First-principles data

Within r²SCAN on r²SCAN+rVV10 geometries, a vacuum-separated Hf0.5Zr0.5O2 (101) slab containing 6 cation planes and constructed from the tetragonal structure (space group P42/nmc) (indexed on a 3.6 × 3.6 × 5.2 Å cell, Hf and Zr in alternate planes, bare, doped with 1 Ge for Hf per 45 Å² cell, dopants in the second cation layer) (remark: not checked against measurements) is found to have an energy of solution of germanium from rutile GeO2, forming monoclinic HfO2 of 0.113 eV per Ge and a change in vacuum-level offset upon doping (face nearer the dopants minus far face) of 0.10 eV. an m-ZrO2 (-111) slab in vacuum (P21/c, 6 cation layers) (bare, doped with 1 Ge for Zr per 44 Å² cell, dopants in the middle layers) was studied in PBEsol on r²SCAN+rVV10 geometries (remark: not checked against measurements), where its energy of solution of germanium from rutile GeO2, forming monoclinic ZrO2 equals 1.013 eV per Ge and its absolute change on doping in the vacuum-level difference between the two faces equals 0.00 eV.